Simulation summary

According to DD-PBE0 on HSE06 geometries, the Mg–vacancy complex (MgAl–VN) in w-AlN (charge +1, spin 1/2, about Cs symmetry, nucleus: Al with 3 N at 1.83 to 1.85 Å, with the most spin, mean of 2 alike) has a ²⁷Al CQ of 23.0 MHz and a ∫(ρ↑ − ρ↓) dV over the atom's Voronoi cell of 0.218 electrons.

At the HSE06 level, the Cl–Y complex (ClO–YAl) in α-Al₂O₃ (charge 0, spin 1/2, about C1 symmetry, nucleus: Al with 6 O at 1.83 to 2.02 Å, 2.89 Å from the atom with the most spin) (remark: this charge is never the stable one; the sign means little, as η is near 1) shows a ²⁷Al CQ of -3.65 MHz and an EFG asymmetry parameter η of 0.96.